Formula	Space group	Functional	Result
Al₂C₂Hf₃V	#156	MACE-MPA-0 (machine-learned potential)	shear modulus (Hill average) 90.21 GPa; Young's modulus (Hill average) 224.4 GPa; elastic constant C11 264.6 GPa; elastic constant C12 85.06 GPa; elastic constant C13 87.39 GPa; elastic constant C33 264.5 GPa
Zn2HfO4	Fd-3m	PET-MAD-S 1.6 (machine-learned potential)	shear modulus (Hill average) 52.47 GPa; Young's modulus (Hill average) 142.7 GPa; elastic constant C11 206.0 GPa; elastic constant C12 151.2 GPa; elastic constant C44 80.93 GPa; Poisson's ratio (Hill average) 0.360
Ge₃PbSi₃Sn	#6	LDA	shear modulus (Hill average) 45.52 GPa; Young's modulus (Hill average) 111.7 GPa; highest zone-centre vibration of the computed cell 371.0 cm⁻¹; Poisson's ratio (Hill average) 0.226; longitudinal speed of sound in a polycrystal 4.852 km/s; transverse speed of sound in a polycrystal 2.886 km/s
CuRh₂RuSc₈	#139	PET-MAD-S 1.6 (machine-learned potential)	shear modulus (Hill average) 34.47 GPa; Young's modulus (Hill average) 89.96 GPa; elastic constant C11 122.2 GPa; elastic constant C12 68.18 GPa; elastic constant C13 54.73 GPa; elastic constant C33 99.97 GPa